compound & system & theory & remark & activation barrier with respect to the separately adsorbed reactants [eV] \\
\hline
reaction Ir(MeCp)(cod)* + O* → Ir(cod)* + cyclo[C(CH3)(O)CHCHCHCH]* on Ir(111) precovered with 5.0 O per nm² & 1.61 nm² cell, cod: 1,5-cyclooctadiene & optB88-vdW//rev-vdW-DF2 & the same calculation in rev-vdW-DF2 missed its lab check on clean surfaces' barriers; the barrier may be too high, as the path starts above the reactants' lowest state; the path may rise further; only an estimate, as no saddle converged & 2.23 \\
the reaction Rh(Me-amd)(CO)2* + O* → Rh(CO)2* + CH3NC(CH3)(O)NCH3* on Rh(111) precovered with 10.2 O per nm² & 1.57 nm² cell, Me-amd: N,N'-dimethylacetamidinate & RPBE//rev-vdW-DF2 & the barrier may be too high, as the path starts above the reactants' lowest state; DFT didn't follow the whole path & 4.50 \\
reaction NH$_3$* + Br* → NH$_2$* + HBr* on Mo(321) precovered with 6.3 Br per nm² & simulation cell of 1.11 nm² in the surface plane & RPBE//rev-vdW-DF2 & the layer rearranges into a higher form than its reference, and a lower one may exist & 1.73 \\
reaction Cu(P(CH3)3)(acac)* + H* → Cu(P(CH3)3)* + Hacac* on Al/Cu-terminated θ-CuAl2(101) & Hacac: acetylacetone (enol), acac: acetylacetonate & r2SCAN+rVV10//rev-vdW-DF2 & the same calculation in rev-vdW-DF2 missed its lab check; only an estimate, as no saddle converged & 0.84 \\
reaction Cu(P(CH3)3)(acac)* + H* → Cu(P(CH3)3)* + Hacac* on Al/Cu-terminated η2-CuAl(001) (axes b < c < a) & Hacac: acetylacetone (enol), acac: acetylacetonate & RPBE//rev-vdW-DF2 & the path's real top is probably higher; only an estimate, as no saddle converged & 1.47 \\